Simulation summary

| formula | system | functional | distance between the outermost atomic planes [angstrom] | average outward movement of the atoms coordinating the defect site [angstrom] | largest atomic shift in the host crystal [angstrom] |
|---|---|---|---|---|---|
| Ga6Se3Te2S | neutral antisite tellurium on the selenium sublattice (site 1 of 2) in a sheet, 36-site supercell | GGA-PBEsol | 5.151 | 0.054 | 0.070 |